With DFT-r2SCAN, we obtain for NbNi₅Cu₂ (space group I4/mmm, #139) an occupation n_4d per Nb atom of 4.4, an occupied Nb 4d band center relative to the Fermi level of -3.49 eV, an occupation n_3d per Ni atom of 8.9, an occupied Ni 3d band center relative to the Fermi level of -2.00 eV, an occupation n_3d per Cu atom of 9.8 and an occupied Cu 3d band center relative to the Fermi level of -2.88 eV. Calculations on TaRuRhAl (space group F-43m, #216) with DFT-r2SCAN yield a net spin moment of 0.18 μB/atom.